DFT results

the gas-phase abstraction HfF4 + H → HfF3 + HF / PBE0-D3(BJ)//ωB97X-D3(BJ) (remark: the same calculation in ωB97M-V missed its lab check on activation energies; the saddle lies below the separated products; strong spin-orbit coupling is left out) / 298 K activation enthalpy for the doublet channel measured from the separated-reactant asymptote 85.6 kJ/mol
Ir(C2H4)2(acac) adsorbed on Ir(211) precovered with 4.4 Al per nm², 1.82 nm² cell, acac: acetylacetonate / rev-vdW-DF2 (remark: an adsorbed state may be short-lived) / longest C-C bond length in the adsorbate 1.51 Å / longest Ir–O bond in the adsorbed species 2.16 Å / longest C–O bond in the adsorbed species 1.44 Å
bare, unpassivated amorphous InGaZnO4, surface Ga atom (bonded to 3 O, and to N of the adsorbate; 1.0 Å below the adsorbate-free surface's top heavy atom) beside reacted Ta(NMe2)5 (split into C8H24N4Ta (on Ga and O) and C2H6N (on Ga)), surface coverage 0.86 nm⁻² / HSE06 ΔSCF on r2SCAN+rVV10 geometries (remark: its lab check passed, but had no case like this; one small patch, and a learned potential made the glass; other products may be lower) / Ga 2p3/2 CLS relative to the substrate component 0.34 eV
IrBr3 [C2/m] / optB88-vdW//rev-vdW-DF2 (remark: not checked against measurements; has imaginary modes) / free energy of formation at 200 °C from solid iridium and Br2 gas at 1 bar, with harmonic phonons -0.251 eV/atom / free energy of formation at 300 °C from solid iridium and Br2 gas at 1 bar, with harmonic phonons -0.188 eV/atom / free energy of formation at 400 °C from solid iridium and Br2 gas at 1 bar, with harmonic phonons -0.126 eV/atom